According to transition-state theory on r²SCAN+rVV10, a single silver atom on the (100) face of rhodium (remark: this method missed its lab check on barriers; the program warned about an electronic state) has a site-to-site jump frequency per path along the easiest direction at 25 °C of 18000 s⁻¹, a site-to-site jump frequency per path along the easiest direction at 100 °C of 760000 s⁻¹, a site-to-site jump frequency per path along the easiest direction at 250 °C of 5.5e+07 s⁻¹ and a site-to-site jump frequency per path along the easiest direction at 400 °C of 5.9e+08 s⁻¹.

At the transition-state theory on r²SCAN+rVV10 level, a single Ni adatom on Ir(100) (remark: this method missed its lab check on barriers; functionals disagree on its spin) shows a site-to-site jump frequency per path along the easiest direction at 25 °C of 0.00070 s⁻¹, a site-to-site jump frequency per path along the easiest direction at 100 °C of 1.0 s⁻¹, a site-to-site jump frequency per path along the easiest direction at 250 °C of 4100 s⁻¹ and a site-to-site jump frequency per path along the easiest direction at 400 °C of 410000 s⁻¹.